Computed values

ordered Si0.5Ge0.5S2 (P2_1) / HSEsol (remark: doubtful: it includes the strain energy of another functional's geometry) / E_mix (ref. SiS2 and GeS2, both P21/c): -0.181 meV atom⁻¹